Computed values

We ran DFT-PBEsol on RuPt2Cd [P4/mmm] and found that its bulk modulus B_0 is 223 GPa. We ran DFT-PBEsol on ordered HgS0.25Se0.5Te0.25 [Pmm2] and found that its bulk modulus B_0 is 51 GPa.